{"formula": "4H-carborundum", "sg": "#186", "case": "Ir incorporated on the Si sublattice (Ir_Si), 4H polytype, charge -2, spin 3/2, on the hexagonal site of Si, about C3v symmetry, nucleus: Si with 4 C at 1.83 to 1.90 Å, 3.09 Å from the atom with the most spin, mean of 3 alike", "xc": "DFT-HSE06", "remark": "the isotropic part lacks core polarization", "principal ²⁹Si hyperfine value (smallest in size) [MHz]": -8.43, "principal ²⁹Si hyperfine value (middle in size) [MHz]": -9.06, "principal ²⁹Si hyperfine value (largest in size) [MHz]": -9.88}